* Au5Al2 (space group P-1): DFT (PBEsol) lattice parameter along the a axis 5.982 Å, lattice parameter b 6.453 Å, c-axis lattice parameter 7.444 Å
* Ba2SrWO6 (space group C2/m), substitutional P impurity at the O site (5-fold site), 1/24 substitution: hybrid DFT (HSE06) lattice parameter along the a axis 10.48 Å, lattice parameter b 6.016 Å, c-axis lattice parameter 6.157 Å, mean nearest-neighbor distance d_NN of the dopant site 2.501 Å, relative variation of the volume per atom 3.955 %